{"compound": "rhombohedral BaGa", "space_group": "R-3m", "system": "+3% uniaxial strain along [11-20], other dimensions held", "method": "PET-OMat-S (machine-learned potential)", "remark": "without LO-TO splitting", "highest optical phonon frequency at Γ [cm^-1]": 189}
{"compound": "monoclinic HfS3", "space_group": "P2_1/m", "system": "+4.5% uniaxial strain along [010], other dimensions held", "method": "rVV10", "total energy per atom referenced to zero strain [meV/atom]": 18.61, "tension-positive uniaxial stress [GPa]": 6.050}
{"compound": "LaZr2Ir2", "space_group": "I4/mmm", "system": "at 1 GPa", "method": "DFT (PBEsol)", "volume [Å³ per atom]": 22.1}
{"compound": "orthorhombic TiAl2", "space_group": "Cmmm", "method": "HSE12s", "DOS within ~0.2 eV of E_F [states/eV per atom]": 0.300}